HSE predicts that ordered ZnSe$_{0.5}$S$_{0.5}$ in P-4m2, tetragonal (remark: doubtful: it includes the strain energy of another functional's geometry) has a ZnSe–ZnS mixing energy (F-43m endmembers as reference) of 9.032 meV per atom.

AM05 predicts that Zn4SeS3 in P-43m has a ZnSe–ZnS mixing energy (F-43m endmembers as reference) of 8.475 meV per atom.